Substitutional hydrogen (HGe) in hexagonal-diamond Ge [P63/mmc, hexagonal] (1/48 substitution) was studied in r2SCAN, where its lattice parameter a equals 3.960 angstrom, its c lattice constant equals 6.633 angstrom, its doped-site bond distance d_avg, averaged over the 4 nearest neighbours equals 2.457 angstrom and its volumetric strain based on volume per atom equals -1.164 %.